Compound  Case  Theory  Remark  Result
polar orthorhombic (Pca21) ZrO2 with Sc on 12.5% of the cation sites and compensating vacancies on 3.12% of the O sites  ε = +2% (biaxial), (001) film, Zr28Sc4O62 SQS supercell, uniform P reversal along the tetragonal-mediated path  LDA  the same calculation in r2SCAN+rVV10 missed its lab check; the polar phase is strongly distorted; probably an upper bound; the tetragonal structure is distorted; real films switch at far lower fields  forward-switching intrinsic Ec, from the steepest gradient of the energy–polarization path 6.4 MV/cm; intrinsic switching field from the maximum slope of the energy path, backward 5.4 MV/cm
reaction CO* → C* + O* on Si/Ti-terminated C54-TiSi2(131) (axes a < b < c)  -  harmonic transition-state theory on optB88-vdW//rev-vdW-DF2  the same calculation in rev-vdW-DF2 missed its lab check on barriers; the surface itself rearranges  log10 of the reverse rate constant in s⁻¹ at 300 °C, per site at unit coverages -5.1
gas-phase dissociation TeCl(NHtBu)⁺ → Te(NHtBu)⁺ + Cl  -  ωB97M-V//ωB97X-D3(BJ)  not checked against measurements; a ground state's spin is unsure; spin-contaminated; the ion is at best metastable  fragmentation energy at 0 K 2.45 eV
scission of Si3H8* into SiH3SiH2* and SiH3* on Si-terminated MoSi2 (112) in its tetragonal form, precovered with 5.6 I atoms per nm²  1.24 nm² surface supercell  harmonic transition-state theory on RPBE//rev-vdW-DF2  the barrier may be far too high, as the path may not begin at the reactant's lowest pose; the surface itself rearranges; the layer rearranges into a higher form than its reference, and a lower one may exist; the search may have missed a lower arrangement of the layer; only an estimate, as no saddle converged  log10 of the reactive sticking coefficient at 300 °C, neglecting site blocking by the layer -44.3